- orthorhombic Sc₃RuC₄ (Immm, orthorhombic), (101)-oriented surface: r²SCAN surface energy σ 2.1 J/m^2
- Ta₆Co₁₆Si₇ G phase, (110)-oriented surface: r²SCAN surface energy σ 2.6 J/m^2
- orthorhombic Zr₂Al₃ (Fdd2, orthorhombic), (100)-oriented surface: r²SCAN surface energy σ 1.9 J/m^2
- monoclinic Hf₃CuSi₃ (C2/m, monoclinic), (101̄)-oriented surface: r²SCAN surface energy σ 2.2 J/m^2
- orthorhombic MgMo₂O₅ (Cmcm, orthorhombic), (100)-oriented surface: r²SCAN surface energy σ 0.9 J/m^2
- orthorhombic P₄Se₅ (Pna2₁, orthorhombic), (201)-oriented surface: r²SCAN+D4 surface energy σ 0.1 J/m^2
- Rb2KAlO3 (Cmme), (010) surface: r²SCAN surface energy σ 0.5 J/m^2
- orthorhombic Cs₄Co₃F₁₀ (Cmce, orthorhombic), (010)-oriented surface: r²SCAN surface energy σ 0.2 J/m^2